Crystal & Method & Remark & Energy barrier for migration along [1-10] of the pair formed by Nb on a Mo site and a Mo vacancy [eV] & Energy barrier for migration along [11-1] of the pair formed by Nb on a Mo site and a Mo vacancy [eV] \\
\hline
in-plane diffusion of Nb in the Σ3 (112)/[1-10] symmetric tilt GB of BCC Mo & RPBE & the same calculation in r2SCAN missed its lab check & 1.36 & 1.24 \\